Within rev-vdW-DF2, ordered Cd₀.₈Zn₀.₂Te in No. 8 is found to have an effective mass of electrons of 0.05 m₀.
Within r2SCAN, SrMg5Se6 in C2/m is found to have an effective mass of electrons of 0.39 m₀.
A sheet of Mo₃S₃SeTe₂ in No. 8 (2-layer) was studied in r²SCAN+D3(BJ) (remark: doubtful), where its effective mass of electrons equals 0.52 m₀.
SrCaPd₂O₆ in No. 38 was studied in LDA, where its effective mass of electrons equals 1.08 m₀.
Cs₄Au₂AsP in No. 38 was studied in LDA, where its effective mass of electrons equals 0.41 m₀.
Pb₂TiSnO₆ in No. 107 was studied in LDA, where its effective mass of electrons equals 0.30 m₀.
Within PBEsol, MgAs2O6 in P-31m is found to have an effective mass of electrons of 0.35 m₀.
Within rVV10, a sheet of GeSe in No. 166 (3-layer) (remark: doubtful) is found to have an effective mass of electrons of 0.14 m₀.
LiAg3Cu2P2S8 in C2 was studied in r2SCAN, where its effective mass of electrons equals 0.26 m₀.
TeSeO₄ in No. 26 was studied in rev-vdW-DF2, where its effective mass of electrons equals 0.88 m₀.
Within SOGGA, Na5AuBr2Cl2 in C2/m (remark: doubtful) is found to have an effective mass of electrons of 0.57 m₀.
Within rVV10, ordered ZrS₀.₅Se₁.₅ in No. 31 is found to have an effective mass of electrons of 0.59 m₀.
Within r²SCAN+rVV10, a sheet of CaMnCl6 in C2 (2 layers) is found to have an effective mass of electrons of 5.27 m₀.
In₃GaAl₂P₆ in No. 8 was studied in SCAN+rVV10 (remark: doubtful), where its effective mass of electrons equals 0.35 m₀.
YSc₂Al₂N₅ in No. 12 was studied in PBEsol (remark: doubtful), where its effective mass of electrons equals 0.36 m₀.
InAl₄P₄As in No. 160 was studied in r2SCAN, where its effective mass of electrons equals 0.34 m₀.
Within HSE06+D3(BJ), a sheet of ThSe₂Cl₂ in No. 12 (3-layer) is found to have an effective mass of electrons of 1.31 m₀.
Within r2SCAN, RbKNaLiTe₂ in No. 25 is found to have an effective mass of electrons of 0.26 m₀.
A sheet of ordered GaSe₀.₂₅S₀.₇₅ in No. 12 (2-layer) was studied in r²SCAN+D3(BJ)-ATM, where its effective mass of electrons equals 0.23 m₀.
Within EV93, KNbO3 in Amm2 is found to have an effective mass of electrons of 0.58 m₀.
Na₂Sc₂TiSn₃O₁₂ in No. 146 was studied in PBEsol, where its effective mass of electrons equals 0.56 m₀.
HfSn₂GeO₈ in No. 65 was studied in vdW-DF3-opt2, where its effective mass of electrons equals 0.27 m₀.
Ga₂Al₂NP₃ in No. 156 was studied in SCAN+rVV10, where its effective mass of electrons equals 0.19 m₀.
Within r²SCAN+rVV10, HfZrS₂Se₂ in No. 12 is found to have an effective mass of electrons of 0.60 m₀.